DFT results

- CuCd (Pm-3m), +0.5% biaxial strain in the (001) plane: DFT-PBEsol electronic density of states near the Fermi level (within about 0.2 eV) 0.257 states/eV per atom, average band velocity magnitude at E_F 13.99 10⁵ m/s, energy relative to the unstrained structure 0.343 meV per atom, mean biaxial stress (tension positive) 0.581 GPa
- WMoC2 (Pmm2), +1.6% uniaxial strain along [010], other dimensions held: DFT-r2SCAN electronic density of states near the Fermi level (within about 0.2 eV) 0.173 states/eV per atom, average band velocity magnitude at E_F 4.897 10⁵ m/s, energy relative to the unstrained structure 5.435 meV per atom, axial stress under uniaxial loading (tensile positive) 10.35 GPa
- ReWSe₄ (P6̄m2, no. 187): SCAN electronic density of states near the Fermi level (within about 0.2 eV) 0.395 states/eV per atom, spin polarization near the Fermi level 62.49 %, maximum local spin moment 0.787 Bohr magnetons
- AlHf (P6̄m2, no. 187), -2% axial strain in the [11̄00] direction: DFT-PBEsol electronic density of states near the Fermi level (within about 0.2 eV) 1.037 states/eV per atom, average band velocity magnitude at E_F 3.877 10⁵ m/s, energy relative to the unstrained structure 0.878 meV per atom, axial stress under uniaxial loading (tensile positive) -0.933 GPa
- L10 FeNi: vdW-DF-C09 electronic density of states near the Fermi level (within about 0.2 eV) 0.636 states/eV per atom, average band velocity magnitude at E_F 4.560 10⁵ m/s, spin polarization near the Fermi level -44.91 %, maximum local spin moment 2.596 Bohr magnetons [experiment: Fe0.5Ni0.5 (alloy, Fm-3m): ordered moment = 2.6 μB (for Fe, neutron diffraction and magnetometry)]
- IrFeP (Amm2, no. 38), -3% (001) biaxial strain, out-of-plane dimension fixed: DFT-PBE (remark: doubtful) electronic density of states near the Fermi level (within about 0.2 eV) 0.358 states/eV per atom, spin polarization near the Fermi level -51.40 %, energy relative to the unstrained structure 39.05 meV per atom
- NbZrGe₄ (F222, no. 22), same cell size and shape as TiNbGe₄: DFT-r2SCAN electronic density of states near the Fermi level (within about 0.2 eV) 0.276 states/eV per atom
- SrBeTiPb2 (P4/nmm): DFT-PBE (remark: doubtful) electronic density of states near the Fermi level (within about 0.2 eV) 0.579 states/eV per atom, maximum local spin moment 1.089 Bohr magnetons
- CoWAs (P4/nmm, no. 129), same cell size and shape as MnCoAs: DFT (LDA) electronic density of states near the Fermi level (within about 0.2 eV) 0.912 states/eV per atom, spin polarization near the Fermi level 3.85 %, maximum local spin moment 0.142 Bohr magnetons
- ZrH2 (Fm-3m), on the lattice of TiH2: DFT (LDA) electronic density of states near the Fermi level (within about 0.2 eV) 0.354 states/eV per atom, average band velocity magnitude at E_F 3.197 10⁵ m/s, elastic modulus C11 243.1 GPa, elastic modulus C12 438.6 GPa, elastic modulus C44 -96.38 GPa
- TiInN2 (C2/m), +1% uniaxial strain along [010], other dimensions held: DFT-PBE electronic density of states near the Fermi level (within about 0.2 eV) 0.430 states/eV per atom, energy relative to the unstrained structure 1.252 meV per atom, axial stress under uniaxial loading (tensile positive) 3.694 GPa
- ZrTiSe4 (P2/m), +1.5% biaxial strain in the (100) plane: PBE+D3(BJ) (remark: doubtful) electronic density of states near the Fermi level (within about 0.2 eV) 0.196 states/eV per atom
- Zr₄HfC₂N₃ (R3m, no. 160), under 8 GPa pressure: DFT-PBEsol (remark: doubtful) electronic density of states near the Fermi level (within about 0.2 eV) 0.235 states/eV per atom
- Ga₄NAsSb₂ (R3m, no. 160): DFT (LDA) electronic density of states near the Fermi level (within about 0.2 eV) 0.203 states/eV per atom
- VPBr, isolated sheet, in-plane ε_xx = ε_yy = +1%: DFT-PBEsol electronic density of states near the Fermi level (within about 0.2 eV) 0.929 states/eV per atom, maximum local spin moment 0.147 Bohr magnetons, energy relative to the unstrained structure 1.886 meV per atom, mean in-plane 2D stress (positive = tensile) 1.024 N/m
- AgMg (Pm3̄m, no. 221), same cell size and shape as YAg: DFT-r2SCAN electronic density of states near the Fermi level (within about 0.2 eV) 0.320 states/eV per atom, average band velocity magnitude at E_F 13.24 10⁵ m/s, Voigt–Reuss–Hill shear modulus 11.68 GPa, VRH-averaged elastic modulus E 26.50 GPa, elastic modulus C11 18.85 GPa, elastic modulus C12 8.68 GPa